Simulation summary

* hydroxylated anatase TiO₂(001) slab with 4.7 terminally bound OH per nm² of surface, surface O atom (bonded to H and 2 Ti; 1.2 Å below the adsorbate-free surface's top heavy atom) beside intact adsorbed MoF6, adsorbed at a surface density of 0.78 × 10¹⁴ per cm²: r²SCAN on r²SCAN+rVV10 geometries (remark: the real surface's full reconstruction is left out; at best metastable, as a reacted form is lower) Bader effective charge of oxygen in the ground state -1.25 e, Bader charge on core-ionised O, counting the hole's positive charge -0.83 e
* α-aluminum(III) oxide, complex formed by Zn replacing Al and Ga replacing Al (Zn_Al–Ga_Al), charge state -1: r²SCAN q_Bader(O) for one atom 1.4 Å from the defect center -1.52 e, q_Bader(O) for one atom 1.5 Å from the defect center -1.52 e, q_Bader(O) for one atom 2.3 Å from the defect center -1.61 e, q_Bader(O) for one atom 2.4 Å from the defect center -1.64 e, average Bader charge of 2 O atoms 2.6 Å from the defect center -1.59 e, q_Bader(Al) for one atom 2.7 Å from the defect center 2.52 e
* adsorbate-free hexagonal La₂O₃(0001), surface O atom (bonded to 4 La; 0.8 Å below the adsorbate-free surface's top heavy atom) beside reacted XeF2 (split into Xe (on La) and 2 × F (on La)), adsorbed at a surface density of 0.83 × 10¹⁴ per cm²: r²SCAN on r²SCAN+rVV10 geometries (remark: other products may be lower; a little less sure, as it converged slowly) Bader charge on core-ionised O, counting the hole's positive charge -0.84 e
* m-zirconium(IV) oxide, complex formed by Ta replacing Zr and N replacing O (Ta_Zr–N_O), charge 0, on the O site with 4 Zr at 2.15 to 2.27 Å, atom: O with 1 Ta at 1.98 Å and 2 Zr at 2.14 to 2.21 Å, 2.0 Å from the defect: r²SCAN ground-state partial charge on oxygen from Bader analysis -1.27 e, defect-induced change in the Bader charge on oxygen 0.03 e
* ordered Hf₀.₅Zr₀.₅O₂ (Pc, monoclinic), complex formed by Y replacing Hf and La replacing Hf (Y_Hf–La_Hf), polar orthorhombic phase, Hf and Zr in alternate (001) planes, charge 0, atom: O with 1 O at 1.49 Å, 1 Zr at 2.15 Å, 1 Y at 2.25 Å and 1 La at 2.49 Å, 2.3 Å from the defect: r²SCAN ground-state partial charge on oxygen from Bader analysis -0.75 e, defect-induced change in the Bader charge on oxygen 0.57 e
* hydroxylated w-ZnO(0001) with a bridging OH coverage of 5.6 nm⁻², O atom (in HO2; bonded to O, and to Zn of the surface; accepting an H bond from O) of reacted H2O2 (split into HO2 (on Zn) and H (on O)), adsorbed at a surface density of 0.92 × 10¹⁴ per cm²: r²SCAN on r²SCAN+rVV10 geometries (remark: the slab has an unscreened polarization field; other products may be lower; less sure, as electrons probably drifted into a level that the hole pulls down) Bader charge on core-ionised O, counting the hole's positive charge -0.35 e, increase in the adsorbate's Bader electron population with the core hole (an overestimate of the charge transfer) 0.43
* tetragonal strontium titanium trioxide, Ag replacing Ti (Ag_Ti), charge -3, atom: O with 1 Ti at 1.78 Å, 1 Ag at 2.22 Å and 4 Sr at 2.49 to 3.09 Å, 2.2 Å from the defect: r²SCAN ground-state partial charge on oxygen from Bader analysis -1.23 e, defect-induced change in the Bader charge on oxygen 0.08 e
* SiO₂(101) (α-cristobalite, single SiOH: 4.9 nm⁻²), O atom (in C13H17O4Zr; bonded to 2 O) of the adsorbed product of the step O-Zr(MeCp)2(OMe)* + O3 → O-Zr(MeCp)(OMe)(MeCpO3)* (earlier: Zr(MeCp)2Me(OMe) binds at O-H and loses Me as CH4), adsorbed at a surface density of 0.61 × 10¹⁴ per cm²: r²SCAN on r²SCAN+rVV10 geometries (remark: the product may have lower forms; less sure, as electrons probably drifted into a level that the hole pulls down) Bader charge on core-ionised O, counting the hole's positive charge 0.00 e, increase in the adsorbate's Bader electron population with the core hole (an overestimate of the charge transfer) 0.08
* β-gallium sesquioxide (C2/m, monoclinic), complex formed by C replacing O and Be replacing Ga (C_O–Be_Ga), charge +3, on the Ga site with 6 O at 1.94 to 2.07 Å and the O site with 4 Ga at 1.87 to 2.07 Å, atom: O with 1 C at 1.30 Å and 1 Ga at 1.95 Å, 1.3 Å from the defect: r²SCAN ground-state partial charge on oxygen from Bader analysis -1.26 e, defect-induced change in the Bader charge on oxygen 0.04 e
* amorphous InGaZnO4 with 6.9 OH per nm², surface O atom (bonded to Ga and In, and to Sn of the adsorbate; 0.4 Å below the adsorbate-free surface's top heavy atom) beside the adsorbed product of the step O-Sn(iPr)(NMe2)2* + H2O → O-Sn(iPr)(NMe2)(OH)* + HNMe2 (earlier: Sn(iPr)(NMe2)3 binds at O-H and loses NMe2 as HNMe2), coverage 0.86 per nm²: r²SCAN on r²SCAN+rVV10 geometries (remark: one small patch, and a learned potential made the glass; the surface is metastable, as it has a lower form; the product may have lower forms) Bader effective charge of oxygen in the ground state -1.28 e, Bader charge on core-ionised O, counting the hole's positive charge -0.79 e
* clean β-Si₃N₄(0001) surface, O atom (in C5MoO5; bonded to C; one of 3 alike) of reacted Mo(CO)6 (split into C5MoO5 (on N and Si) and CO (on N and Si)), adsorbed at a surface density of 0.67 × 10¹⁴ per cm²: r²SCAN on r²SCAN+rVV10 geometries (remark: the surface is metastable, as it has a lower form; other products may be lower) Bader effective charge of oxygen in the ground state -1.12 e, Bader charge on core-ionised O, counting the hole's positive charge -0.68 e, increase in the adsorbate's Bader electron population with the core hole (an overestimate of the charge transfer) 0.40, range of initial-state O 1s core-level shifts among like atoms (max − min) 0.45 eV
* hydroxylated MgO(111), with 13.1 bridging OH per nm², surface O atom (bonded to H and 3 Mg, and to C of the adsorbate; donating an H bond to O; 0.3 Å above the adsorbate-free surface's top heavy atom) beside intact adsorbed CF2, coverage 1.09 per nm²: r²SCAN on r²SCAN+rVV10 geometries (remark: at best metastable, as a reacted form is lower) Bader effective charge of oxygen in the ground state -1.33 e, Bader charge on core-ionised O, counting the hole's positive charge -0.84 e
* cubic yttrium sesquioxide (Ia-3, cubic), complex formed by a H interstitial and Al replacing Y (Hᵢ–Al_Y), charge state +1, at the Y site coordinated by 6 O at 2.25–2.33 Å: r²SCAN q_Bader(O) for one atom 1.4 Å from the defect center -1.56 e, q_Bader(O) for one atom 1.8 Å from the defect center -1.45 e, q_Bader(O) for one atom 2.2 Å from the defect center -1.57 e, q_Bader(O) for one atom 2.3 Å from the defect center -1.57 e, q_Bader(O) for one atom 2.8 Å from the defect center -1.55 e, q_Bader(O) for one atom 3.1 Å from the defect center -1.43 e
* rhombohedral perovskite lanthanum aluminium oxide, Ti replacing Al (Ti_Al), charge +1, atom: O with 1 Al at 1.91 Å, 1 Ti at 1.94 Å and 4 La at 2.53 to 2.94 Å, 1.9 Å from the defect: r²SCAN ground-state partial charge on oxygen from Bader analysis -1.41 e, defect-induced change in the Bader charge on oxygen 0.14 e
* monoclinic hafnium(IV) oxide (P2₁/c, monoclinic), complex formed by Zr replacing Hf and Ta replacing Hf (Zr_Hf–Ta_Hf), charge state +1: r²SCAN q_Bader(O) for one atom 0.9 Å from the defect center -1.32 e, average Bader charge of 2 O atoms 2.2 Å from the defect center -1.27 e, q_Bader(O) for one atom 2.4 Å from the defect center -1.29 e, q_Bader(O) for one atom 2.7 Å from the defect center -1.35 e, q_Bader(O) for one atom 2.8 Å from the defect center -1.34 e, q_Bader(O) for one atom 2.9 Å from the defect center -1.33 e
* cubic scandium sesquioxide (Ia-3, cubic), complex formed by a H interstitial and Al replacing Sc (Hᵢ–Al_Sc), q = +1, Sc site (6 × O, 2.12 Å): r²SCAN q_Bader(O) for one atom 3.7 Å from the defect center -1.38 e, q_Bader(O) for one atom 3.8 Å from the defect center -1.38 e, q_Bader(Sc) for one atom 3.9 Å from the defect center 2.08 e, q_Bader(Sc) for one atom 4.0 Å from the defect center 2.07 e, q_Bader(O) for one atom 4.3 Å from the defect center -1.37 e, q_Bader(O) for one atom 4.7 Å from the defect center -1.37 e
* zircon-type hafnium(IV) silicate, complex formed by a missing O atom and F replacing O (V_O–F_O), charge +3, atom: O with 2 Si at 1.70 to 1.72 Å and 2 Hf at 2.35 to 2.52 Å, 1.7 Å from the defect: r²SCAN ground-state partial charge on oxygen from Bader analysis -1.60 e, defect-induced change in the Bader charge on oxygen -0.12 e
* pristine Ru(0001), O atom (bonded to C and Hf, and to Ru of the surface; one of 3 alike) of intact adsorbed Hf(OtBu)4, adsorbed at a surface density of 0.63 × 10¹⁴ per cm²: r²SCAN on r²SCAN+rVV10 geometries Bader effective charge of oxygen in the ground state -1.18 e, Bader charge on core-ionised O, counting the hole's positive charge -0.74 e, increase in the adsorbate's Bader electron population with the core hole (an overestimate of the charge transfer) 0.58, range of initial-state O 1s core-level shifts among like atoms (max − min) 0.13 eV
* Mo(110)-(2×1)-O (θ = 1/2, 3-fold hollow sites), surface O atom (bonded to 3 Mo, and to Ti of the adsorbate; 0.1 Å above the adsorbate-free surface's top heavy atom; one of 2 alike) beside intact adsorbed Ti(NMe2)4, adsorbed at a surface density of 0.89 × 10¹⁴ per cm²: r²SCAN on r²SCAN+rVV10 geometries (remark: at best metastable, as a reacted form is lower) Bader effective charge of oxygen in the ground state -1.18 e, Bader charge on core-ionised O, counting the hole's positive charge -0.80 e